Calculated properties

[PBE0-D3(BJ)] gas-phase reaction Sc(NiPr2)3 → ScH(NiPr2)2 + iPrN=CMe2 (remark: not checked against measurements): heat of reaction at 298 K (ΔH, negative if exothermic) = 180.0 kJ mol⁻¹, reaction entropy at a temperature of 298 K and a pressure of 1 bar = 227 J/(mol K)
[r2SCAN on r2SCAN+rVV10 geometries] Ir(111), with a quarter layer of O in fcc hollows (2×2), C atom (bonded to F, and to O and Ir of the surface) of intact adsorbed CF, coverage 0.98 per nm² (remark: at best metastable, as a reacted form is lower; a bond of the surface opens): ground-state Bader charge of C = 1.42 e, final-state Bader charge of C, including the core-hole charge = 0.51 e, increase in the adsorbate's Bader electron population with the core hole (an overestimate of the charge transfer) = 1.59